Computed values

Crystal, Space group, System, Functional, Remark, Result
Al-site Zr near the a-ZrO₂/a-Al₂O₃ interface, -, "site in the amorphous Al₂O₃ film, 5.0 Å off interface 1, CN = 5 (O)", hybrid DFT (HSE06), one site in one model; shallow levels aren't counted, Fermi-level-independent charge state in the band gap of amorphous ZrO₂ 1 e
Co interstitial in a-Sc₂O₃, -, "q = +2, EF = Eg/2 above the VBM, average of the lowest-energy sites of all cells", DFT (r2SCAN), not checked against measurements; a learned potential made the glass, heat of solution relative to bulk Co 0.81 eV; insertion energy relative to an isolated Co atom -3.81 eV
amorphous ternary oxide containing indium and zinc in a mole ratio of 1 to 1, -, H on metal at an O vacancy holding two H (charge 0), DFT (r2SCAN), "such values missed their lab check, which had only other elements; a learned potential made the glass; some sites aren't minima in HSE06; some sites include a lasting rearrangement of the glass", ²H quadrupole coupling constant magnitude C_Q averaged over the 3 sites where the ²H bonds to 1 In and 1 Zn 0.066 MHz
Al(CH₃)₃* → Al(CH₃)₂* + CH₃* step on a mixed Al/Ir-terminated IrAl(110) slab carrying 7.8 co-adsorbed CH₃ per nm² beforehand, -, 1.02 nm² of surface per periodic cell, harmonic transition-state theory on optB88-vdW//rev-vdW-DF2, "the same calculation in rev-vdW-DF2 missed its lab check on clean surfaces' barriers; the surface itself rearranges; the layer rearranges into a higher form than its reference, and a lower one may exist; getting through the layer probably has a higher barrier; no saddle was found on the path", "common logarithm of the reaction probability per surface collision from the gas phase at 300 °C, layer blocking not included -18.7"
GaF₃(011̄2) with one added GaF₃ unit, -, "reaction Ga(NMe2)* + F* + Ga(NMe2)3(g) → Ga(NMe2)2* + GaF(NMe2)2(g) at the added Ga atom (originally bonded to 6 F), simulation cell with a 2.01 nm² cross-section parallel to the surface", ωB97M-V//r2SCAN+rVV10, not checked against measurements; a state may be metastable, reaction energy ΔE for taking up the ligand -1.04 eV
bare Ag(111), -, "etch step CF4(g) → CF3 (on 1 Ag) + F (on 3 Ag) (CF4 breaking its C-F bond), 1.15 nm² cell", transition-state theory on rev-vdW-DF2//r2SCAN+rVV10, not checked against measurements, "log10 of the reaction rate per free site (s⁻¹) from the gas at 1 Torr and 25 °C -26.7; log10 of the reaction rate per free site (s⁻¹) from the gas at 1 Torr and 250 °C -13.3; log10 of the reaction rate per free site (s⁻¹) from the gas at 1 Torr and 600 °C -6.0; log10 of the rate coefficient in s⁻¹ for crossing the activation barrier from the adsorbed state, 25 °C -18.3"
rock-salt tantalum(IV) carbide, -, "Ta-vacancy-assisted migration of Ta-site W, path: the lowest for long-range travel", DFT (PBEsol), not checked against measurements, activation energy for migration 5.28 eV
ordered Hf₀.₅Zr₀.₅O₂, P1̄, "Gd_Hf defect, ordered structure, atoms exchanged with the bulk elements", hybrid DFT (HSE06), a hybrid suits this metal reservoir poorly; the guest's 4f shell is frozen; not checked against measurements, "E_f(q = +1, EF = E_VBM) 2.46 eV"
Sn diffusion along the coincidence interface of Cu(111) with bcc Ta(110), -, "matched at 14:10 surface cells, rotated by 10.2°, Ta strained by 3.1% and -2.7%", DFT (r2SCAN), this method missed its lab check; an idealized interface; may depend on the cell's width, "Q = E_f + Em along [1̄01] (E_f = 0 if no defect must form) 1.64 eV; Q = E_f + Em along [12̄1] (E_f = 0 if no defect must form) 1.64 eV; minimum activation energy over directions, referenced to bulk diffusion -0.04 eV; Qgb − Qv + E_seg (minimum over directions, E_seg < 0 for segregation) -0.52 eV"
α-quartz silicon(IV) oxide, -, "Zr_Si-Zr_Si associate, spin-1/2 center with charge -1 and roughly C1 symmetry", DD-PBE0 on HSE06 geometries, "a lower, rearranged state exists", integrated spin density summed over all O sites 0.30 electrons; integrated spin density summed over all Si sites 0.01 electrons; integrated spin density summed over all Zr sites 0.69 electrons
reaction Si2Cl6* → 2 SiCl3* on Ni/Si-terminated NiSi(111) precovered with 1.9 dmap per nm², -, "1.54 nm² cell, dmap: 1-dimethylamino-2-propoxide", r2SCAN+rVV10//rev-vdW-DF2, "the same calculation in rev-vdW-DF2 missed its lab check on clean surfaces' barriers; the layer has a lower arrangement that the search missed; only an estimate, as no saddle converged; the clean surface's cell may differ in width; the clean surface's value is doubtful", "ΔEa,app (covered − clean), with gas-phase reference states 0.97 eV"
Co, P63/mmc, "P migration by the interstitial mechanism, ferromagnetic, in the fastest direction, within the (001) plane", r2SCAN + harmonic transition-state theory on rescaled RPBE geometries and vibrations, "not checked against measurements; this functional tends to overestimate metals' moments; most of the impurity would be trapped at vacancies, so a measured diffusivity would be lower", common logarithm of the diffusion constant in m² s⁻¹ at 100 °C -10.1; common logarithm of the diffusion constant in m² s⁻¹ at 400 °C -8.6; common logarithm of the diffusion constant in m² s⁻¹ at 800 °C -7.8; Arrhenius activation energy Ea of diffusion at 400 °C 0.27 eV; common logarithm of the diffusion frequency factor D₀ in m²/s at 400 °C -6.5